Simulation summary

reaction 1/3 Ru3(CO)12(g) + 4 N2O(g) → Ru(s) + 4 CO2(g) + 4 N2(g) by optB88-vdW//rev-vdW-DF2 (remark: this method missed its lab check, putting depositions too far uphill) → reaction energy (electronic) -10.85 eV, free energy change of the reaction at 200 °C, 1 bar of each gas -13.31 eV, free energy change of the reaction at 300 °C, 1 bar of each gas -13.79 eV, free energy change of the reaction at 400 °C, 1 bar of each gas -14.27 eV